First-principles data

Compound & Symmetry & Functional & Calculated band-gap energy [eV] \\
\hline
WP5O15 & P21/m & HSE06 hybrid DFT & 2.21 \\
Y3AsP2 & I4/mmm & HSE06 hybrid DFT & 0.00 \\